[PET-OMAD-S (machine-learned potential)] Al₄SbPAs₂ (Pm, monoclinic): bulk modulus = 65 GPa
[PBE] Au (gold) (Fm3̄m, cubic): bulk modulus = 141 GPa; vs experiment: bulk modulus 173.2 GPa (300 K)
[PET-OMAD-S (machine-learned potential)] Ru₄Al₃Ge (Im3̄m, cubic): bulk modulus = 211 GPa
[RPBE] Ag2AlF5 (P4/mmm) (remark: doubtful: the cell is unstable against strain in DFT): bulk modulus = 37 GPa